Computed values

crystal, case, theory, remark, total electron-impact ionization cross section at 10 eV [Å²], total electron-impact ionization cross section at 12 eV [Å²], total electron-impact ionization cross section at 15 eV [Å²], total electron-impact ionization cross section at 20 eV [Å²], total electron-impact ionization cross section at 30 eV [Å²], total electron-impact ionization cross section at 50 eV [Å²]
gaseous Ti(NCO)(OMe)3, name: (isocyanato)trimethoxotitanium, binary-encounter-Bethe (BEB) theory on Hartree-Fock orbitals with an ωB97M-V threshold, not checked against measurements; Hartree-Fock's electronic state may differ from DFT's, 0.000645, 0.396, 1.68, 4.96, 11.2, 17.2